Simulation summary

Task: estimate the ωB97M-V//ωB97X-D3(BJ) result for the gas-phase ion-pair formation e⁻ + Ir(Me-amd)(C2H4) → Ir(C2H4)⁺ + Me-amd⁻ + e⁻ (Me-amd: N,N'-dimethylacetamidinato) (remark: not checked against measurements).
Answer: thermochemical threshold at 0 K 9.35 eV